Computed values

Within LAK on r2SCAN geometries, a Zn atom (bonded to 4 O; 3.74 Å from the defect) at interstitial H (charge +1; as a hydroxyl; nearest metals Zn at 2.3 Å, Zn at 2.4 Å, Zn at 2.5 Å, Zn at 2.6 Å and Zn at 3.1 Å) in a-InZnO (In:Zn = 1:5) (remark: such values missed their lab check; a learned potential made the glass) is found to have a QCC C_Q for Zn-67 of 15.8 MHz.
A Zn atom (bonded to 4 O at 1.87 to 2.32 Å) in amorphous In-Ga-Zn oxide (In:Ga:Zn = 2:1:1) (defect-free, quenched sample 8) was studied in LAK on r2SCAN geometries (remark: such values missed their lab check; a learned potential made the glass; the sign means little, as η is near 1), where its QCC C_Q for Zn-67 equals 37.0 MHz.
Within LAK on r2SCAN geometries, a Zn atom (bonded to 4 O; 3.58 Å from the defect) at an O vacancy with one H 2.7 Å away (charge -1; as H on metal; the missing O was bonded to 1 In, 1 Ga and 1 Zn; the metals nearest to the vacant site are In at 1.3 Å, Ga at 1.6 Å, Zn at 2.7 Å, In at 3.1 Å and Ga at 3.4 Å) in non-crystalline InGaZnO$_4$ formed by cooling at 270 kelvin per picosecond (remark: such values missed their lab check; a learned potential made the glass; metals trap two of the electrons, and in HSE06 such forms are almost never as stable as charge +1) is found to have a QCC C_Q for Zn-67 of 26.5 MHz.
Within HSE06 on r2SCAN geometries, a Zn atom (bonded to 4 O; 3.93 Å from the defect) at an O vacancy (charge +2; the missing O was bonded to 1 Ga and 2 Zn; nearest metals Ga at 2.3 Å, Zn at 2.4 Å, Zn at 2.9 Å, Ga at 2.9 Å and Ga at 3.1 Å) in a-GaZnO (Ga:Zn = 1:1) (remark: such values missed their lab check; a learned potential made the glass) is found to have a QCC C_Q for Zn-67 of -32.9 MHz.
Within LAK on r2SCAN geometries, a Zn atom (bonded to 4 O at 1.94 to 2.14 Å) in amorphous In-Zn oxide (In:Zn = 2:1) (defect-free, quenched sample 5) (remark: such values missed their lab check; a learned potential made the glass) is found to have a QCC C_Q for Zn-67 of 32.6 MHz.
A Zn atom (bonded to 5 O and 1 H; to 5 O without the defect; 1.77 Å from the defect) at interstitial H (charge -1; as H on metal; nearest metals Zn at 1.7 Å, Zn at 1.8 Å, Zn at 2.4 Å, Zn at 3.0 Å and Zn at 3.3 Å) in amorphous In-Zn oxide (In:Zn = 1:3) was studied in LAK on r2SCAN geometries (remark: such values missed their lab check; a learned potential made the glass; it may ionize in a larger cell; usually not the lowest form at this charge), where its QCC C_Q for Zn-67 equals 11.1 MHz.
Within LAK on r2SCAN geometries, a Zn atom (bonded to 4 O at 1.98 to 2.02 Å) in amorphous In-Ga-Zn oxide (In:Ga:Zn = 1:1:2) (defect-free, quenched sample 8) (remark: such values missed their lab check; a learned potential made the glass) is found to have a QCC C_Q for Zn-67 of -11.6 MHz.
A Zn atom (bonded to 4 O; 2.55 Å from the defect) at interstitial H (charge +1; as a hydroxyl; nearest metals Zn at 2.5 Å, Ga at 2.5 Å, Zn at 2.5 Å, Zn at 2.6 Å and Zn at 2.7 Å) in a-GaZnO (Ga:Zn = 1:5) was studied in LAK on r2SCAN geometries (remark: such values missed their lab check; a learned potential made the glass), where its QCC C_Q for Zn-67 equals 24.5 MHz.
A Zn atom (neighbours O at 1.88, 1.94, 1.97 and 2.07 Å; nearest metal Zn at 2.65 Å; 2.69 Å from the defect) at interstitial H (charge +1; as a hydroxyl; nearest metals Zn at 2.5 Å, In at 2.7 Å, Zn at 2.7 Å, In at 2.8 Å and Ga at 3.1 Å) in a-InGaZnO (In:Ga:Zn = 2:3:1) was studied in r2SCAN (remark: such values missed their lab check; a learned potential made the glass; includes a lasting rearrangement of the glass), where its QCC C_Q for Zn-67 equals 17.3 MHz and its electric field gradient asymmetry parameter equals 0.17.
A Zn atom (bonded to 4 O at 1.99 to 2.01 Å) in amorphous In-Zn oxide (In:Zn = 1:1) (defect-free, quenched sample 7) was studied in LAK on r2SCAN geometries (remark: such values missed their lab check; a learned potential made the glass), where its QCC C_Q for Zn-67 equals 10.7 MHz.
A Zn atom (bonded to 4 O; 3.13 Å from the defect) at an O vacancy holding two H (charge +2; as one H on metal and a hydroxyl; the missing O was bonded to 1 Ga and 3 Zn; nearest metals Zn at 1.7 Å, Zn at 2.0 Å, Zn at 2.9 Å, Ga at 3.0 Å and Zn at 3.1 Å) in a-GaZnO (Ga:Zn = 1:2) was studied in HSE06 on r2SCAN geometries (remark: such values missed their lab check; a learned potential made the glass; includes a lasting rearrangement of the glass), where its QCC C_Q for Zn-67 equals -37.5 MHz.
A Zn atom (bonded to 4 O at 1.94 to 2.08 Å) in a-InGaZnO (In:Ga:Zn = 1:3:6) (defect-free, quenched sample 7) was studied in LAK on r2SCAN geometries (remark: such values missed their lab check; a learned potential made the glass), where its QCC C_Q for Zn-67 equals 19.2 MHz.
Within r2SCAN, a Zn atom (bonded to 4 O; to 5 O without the defect; 3.95 Å from the defect) at an O vacancy holding one H (charge -1; as H on metal; the missing O was bonded to 2 In and 2 Zn; nearest metals Zn at 1.9 Å, In at 2.1 Å, Zn at 2.4 Å, In at 2.5 Å and Zn at 2.9 Å) in a-InZnO (In:Zn = 1:2) (remark: such values missed their lab check; a learned potential made the glass; it may ionize in a larger cell; metals trap two of the electrons, and in HSE06 such forms are almost never as stable as charge +1; includes a lasting rearrangement of the glass) is found to have a QCC C_Q for Zn-67 of 21.9 MHz and an electric field gradient asymmetry parameter of 0.54.
A Zn atom (bonded to 5 O and 1 H; to 6 O without the defect; 2.05 Å from the defect) at interstitial H (charge -1; as H on metal; nearest metals Ga at 1.6 Å, Zn at 2.0 Å, Ga at 3.1 Å, Zn at 3.1 Å and Zn at 3.2 Å) in a-GaZnO (Ga:Zn = 5:1) was studied in LAK on r2SCAN geometries (remark: such values missed their lab check; a learned potential made the glass; usually not the lowest form at this charge; includes a lasting rearrangement of the glass), where its QCC C_Q for Zn-67 equals -14.6 MHz.
A Zn atom (bonded to 5 O and 1 H; to 5 O without the defect; 1.82 Å from the defect) at interstitial H (charge -1; as H on metal; nearest metals Zn at 1.7 Å, Zn at 1.8 Å, Ga at 3.1 Å, Zn at 3.1 Å and Ga at 3.2 Å) in a-InGaZnO (In:Ga:Zn = 3:2:1) was studied in HSE06 on r2SCAN geometries (remark: such values missed their lab check; a learned potential made the glass; usually not the lowest form at this charge), where its QCC C_Q for Zn-67 equals 5.2 MHz.
Within LAK on r2SCAN geometries, a Zn atom (bonded to 4 O at 1.95 to 2.07 Å) in a-InGaZnO (In:Ga:Zn = 1:2:1) (defect-free, quenched sample 5) (remark: such values missed their lab check; a learned potential made the glass) is found to have a QCC C_Q for Zn-67 of -21.0 MHz.
Within HSE06 on r2SCAN geometries, a Zn atom (bonded to 4 O; 3.58 Å from the defect) at interstitial H (charge +1; as a hydroxyl; nearest metals Zn at 2.4 Å, Zn at 2.5 Å, In at 2.5 Å, Ga at 2.7 Å and In at 2.7 Å) in amorphous In-Ga-Zn oxide (In:Ga:Zn = 2:1:3) (remark: such values missed their lab check; a learned potential made the glass; includes a lasting rearrangement of the glass) is found to have a QCC C_Q for Zn-67 of 12.4 MHz.
A Zn atom (bonded to 4 O; 3.93 Å from the defect) at an O vacancy with one H 4.2 Å away (charge -1; as H on metal; the missing O was bonded to 4 Zn; the metals nearest to the vacant site are Zn at 1.5 Å, Zn at 1.7 Å, In at 2.1 Å, Zn at 2.7 Å and Zn at 3.3 Å) in a-InGaZnO (In:Ga:Zn = 1:1:4) was studied in HSE06 on r2SCAN geometries (remark: such values missed their lab check; a learned potential made the glass; it may ionize in a larger cell; metals trap two of the electrons, and in HSE06 such forms are almost never as stable as charge +1), where its QCC C_Q for Zn-67 equals 16.9 MHz.
Within LAK on r2SCAN geometries, a Zn atom (bonded to 4 O at 1.94 to 2.10 Å) in a-GaZnO (Ga:Zn = 2:1) (defect-free, quenched sample 6) (remark: such values missed their lab check; a learned potential made the glass) is found to have a QCC C_Q for Zn-67 of 21.2 MHz.
A Zn atom (bonded to 5 O; 3.90 Å from the defect) at an O vacancy (charge 0; the missing O was bonded to 3 In and 1 Ga; nearest metals In at 1.5 Å, Ga at 1.8 Å, In at 2.3 Å, In at 2.4 Å and Zn at 3.0 Å) in a-InGaZnO (In:Ga:Zn = 3:1:2) was studied in LAK on r2SCAN geometries (remark: such values missed their lab check; a learned potential made the glass; it may ionize in a larger cell; the sign means little, as η is near 1), where its QCC C_Q for Zn-67 equals 14.3 MHz.
Within LAK on r2SCAN geometries, a Zn atom (bonded to 4 O; to 5 O without the defect; 1.81 Å from the defect) at an O vacancy (charge 0; the missing O was bonded to 1 In, 1 Ga and 2 Zn; nearest metals Zn at 1.7 Å, In at 1.7 Å, Zn at 1.8 Å, Ga at 2.4 Å and Ga at 3.6 Å) in amorphous In-Ga-Zn oxide (In:Ga:Zn = 1:4:1) (remark: such values missed their lab check; a learned potential made the glass; the sign means little, as η is near 1) is found to have a QCC C_Q for Zn-67 of -17.9 MHz.
A Zn atom (bonded to 4 O; 3.63 Å from the defect) at an O vacancy (charge +2; the missing O was bonded to 1 In, 1 Ga and 2 Zn; nearest metals Ga at 2.0 Å, Zn at 2.1 Å, Zn at 2.5 Å, In at 2.7 Å and Ga at 3.5 Å) in a-InGaZnO (In:Ga:Zn = 1:3:2) was studied in r2SCAN (remark: such values missed their lab check; a learned potential made the glass; includes a lasting rearrangement of the glass), where its QCC C_Q for Zn-67 equals 22.5 MHz and its electric field gradient asymmetry parameter equals 0.54.
A Zn atom (bonded to 4 O; 2.62 Å from the defect) at interstitial H (charge -1; as a hydroxyl; nearest metals Ga at 2.4 Å, In at 2.5 Å, Ga at 2.5 Å, Zn at 2.6 Å and Zn at 2.6 Å) in amorphous In-Ga-Zn oxide (In:Ga:Zn = 5:1:6) was studied in r2SCAN (remark: such values missed their lab check; a learned potential made the glass; it may ionize in a larger cell; metals trap two of the electrons, and in HSE06 such forms are almost never as stable as charge +1; includes a lasting rearrangement of the glass), where its QCC C_Q for Zn-67 equals -5.3 MHz and its electric field gradient asymmetry parameter equals 0.66.
Within r2SCAN, a Zn atom (bonded to 4 O; 3.23 Å from the defect) at an O vacancy (charge +2; the missing O was bonded to 1 In and 2 Zn; nearest metals Zn at 2.0 Å, Zn at 2.1 Å, In at 2.3 Å, Zn at 3.2 Å and In at 3.6 Å) in amorphous In-Zn oxide (In:Zn = 5:1) (remark: such values missed their lab check; a learned potential made the glass) is found to have a QCC C_Q for Zn-67 of 13.2 MHz and an electric field gradient asymmetry parameter of 0.69.